First-principles data

## Sc2Fe5GeB2 (space group P4/mbm)
r²SCAN results
principal EFG component Vzz at the Sc site: 2.50 ×10²¹ V/m²
ηQ(Sc): 0.31
magnitude of the Sc quadrupole coupling constant: 13.3 MHz
Sc NQR frequency ν_NQR (highest line): 2.82 MHz
principal EFG component Vzz at the Ge site: 3.00 ×10²¹ V/m²
ηQ(Ge): 0.00

## Ca2LaTaN4 (space group Pmn21)
r²SCAN results
principal EFG component Vzz at the Ca site: -2.07 ×10²¹ V/m²
ηQ(Ca): 0.69
magnitude of the Ca quadrupole coupling constant: 2.04 MHz
Ca NQR frequency ν_NQR (highest line): 0.415 MHz
principal EFG component Vzz at the La site: -5.96 ×10²¹ V/m²
ηQ(La): 0.30

## Ag₂AuV₃S₆ (space group P-62m)
r²SCAN results
principal EFG component Vzz at the Ag site: -19.9 ×10²¹ V/m²
ηQ(Ag): 0.01
principal EFG component Vzz at the V site: -3.88 ×10²¹ V/m²
ηQ(V): 0.49
magnitude of the V quadrupole coupling constant: 4.87 MHz
V NQR frequency ν_NQR (highest line): 1.02 MHz

## Zr₂Ta₄In₃C₃ (space group C2/c)
r²SCAN results
principal EFG component Vzz at the Zr site: 3.87 ×10²¹ V/m²
ηQ(Zr): 0.47
magnitude of the Zr quadrupole coupling constant: 16.5 MHz
Zr NQR frequency ν_NQR (highest line): 4.75 MHz

## WCo₂Rh (space group Amm2)
r²SCAN results
principal EFG component Vzz at the Rh site: 3.43 ×10²¹ V/m²
ηQ(Rh): 0.97

## Sc6Bi2As (space group P-62m)
r²SCAN results
principal EFG component Vzz at the Bi site: -0.60 ×10²¹ V/m²
ηQ(Bi): 0.32
magnitude of the Bi quadrupole coupling constant: 6.07 MHz
Bi NQR frequency ν_NQR (highest line): 1.00 MHz
principal EFG component Vzz at the As site: -7.50 ×10²¹ V/m²
ηQ(As): 0.02

## AgIn₂Ga (space group Amm2)
r²SCAN results
principal EFG component Vzz at the Ag site: 3.68 ×10²¹ V/m²
ηQ(Ag): 0.37
principal EFG component Vzz at the Ga site: 3.29 ×10²¹ V/m²
ηQ(Ga): 0.03
magnitude of the Ga quadrupole coupling constant: 13.6 MHz
Ga NQR frequency ν_NQR (highest line): 6.81 MHz

## Sr2LaInO (space group P4/mmm)
r²SCAN+rVV10 results
principal EFG component Vzz at the O site: 0.26 ×10²¹ V/m²
ηQ(O): 0.00
magnitude of the O quadrupole coupling constant: 0.162 MHz
O NQR frequency ν_NQR (highest line): 0.049 MHz